Calculated properties

r²SCAN+rVV10 with HSE06 band edges predicts that the scheelite-type CaWO4(001)/tetragonal ZnP2(001) interface has a valence-band offset (film minus the substrate) of -3.85 eV and a conduction-band offset (film minus the substrate) of -0.399 eV. r²SCAN+rVV10 with HSE06 band edges gives the cubic Ar(100)/tetragonal WO3(001) interface a valence-band offset (film minus the substrate) of -2.50 eV and a conduction-band offset (film minus the substrate) of 6.25 eV. r²SCAN+rVV10 with HSE06 band edges gives Pbam Bi2Al4O9(010) on I-42d CuGaSe2(110) a valence-band offset (film minus the substrate) of -2.91 eV and a conduction-band offset (film minus the substrate) of -0.410 eV. r²SCAN+rVV10 with HSE06 band edges gives C2/m Ga2O3(100) on P42/mnm GeO2(110) a valence-band offset (film minus the substrate) of 2.18 eV and a conduction-band offset (film minus the substrate) of 2.60 eV. r²SCAN+rVV10 with HSE06 band edges predicts that P4/nmm SrHCl(001) on P63/mmc InSe(0001) has a valence-band offset (film minus the substrate) of -1.27 eV and a conduction-band offset (film minus the substrate) of 2.65 eV. r²SCAN+rVV10 with HSE06 band edges predicts that the orthorhombic ZnSiN2(010)/β-TeO3(01-12) interface has a valence-band offset (film minus the substrate) of 1.05 eV and a conduction-band offset (film minus the substrate) of 2.78 eV. r²SCAN+rVV10 with HSE06 band edges predicts that Cmc21 Si2N2O(110) on R-3m Sb2Te2Se(0001) has a valence-band offset (film minus the substrate) of -1.75 eV and a conduction-band offset (film minus the substrate) of 4.70 eV. r²SCAN+rVV10 with HSE06 band edges gives F-43m AlAs(111)B on R-3m GaGeTe(0001), fit 2 a valence-band offset (film minus the substrate) of 0.00132 eV and a conduction-band offset (film minus the substrate) of 1.18 eV. r²SCAN+rVV10 with HSE06 band edges predicts that the tetragonal CuInSe2(101)/hexagonal AlN(11-20) interface has a valence-band offset (film minus the substrate) of 1.93 eV and a conduction-band offset (film minus the substrate) of -2.98 eV. r²SCAN+rVV10 with HSE06 band edges predicts that the tetragonal AgInSe2(101)/trigonal GeO2(10-10) interface has a valence-band offset (film minus the substrate) of 2.95 eV and a conduction-band offset (film minus the substrate) of -1.60 eV. r²SCAN+rVV10 with HSE06 band edges predicts that the cubic Ar(100)/monoclinic Zn2V2O7(110) interface has a valence-band offset (film minus the substrate) of -2.92 eV and a conduction-band offset (film minus the substrate) of 4.04 eV. r²SCAN+rVV10 with HSE06 band edges predicts that the cubic CaTe(100)/cubic LuNiSb(100) interface has a valence-band offset (film minus the substrate) of -1.62 eV and a conduction-band offset (film minus the substrate) of 0.0650 eV. r²SCAN+rVV10 with HSE06 band edges predicts that the rhombohedral MoS2(0001)/orthorhombic LaGaO3(110) interface has a valence-band offset (film minus the substrate) of 1.41 eV and a conduction-band offset (film minus the substrate) of -2.69 eV. r²SCAN+rVV10 with HSE06 band edges predicts that the cubic ZnSe(110)/cubic GaN(110) interface has a valence-band offset (film minus the substrate) of 1.28 eV and a conduction-band offset (film minus the substrate) of 0.620 eV. r²SCAN+rVV10 with HSE06 band edges gives R-3c Al2O3(01-12) on P212121 ZnO2H2(101), fit 2 a valence-band offset (film minus the substrate) of 0.418 eV and a conduction-band offset (film minus the substrate) of 3.69 eV. r²SCAN+rVV10 with HSE06 band edges gives the orthorhombic TlF3(101)/cubic Si(111) interface a valence-band offset (film minus the substrate) of -3.61 eV and a conduction-band offset (film minus the substrate) of -1.49 eV.